DFT results

| Crystal | Theory | V/N [Å^3/atom] |
|---|---|---|
| zinc-blende AlP | DFT (PBEsol) | 20.4 |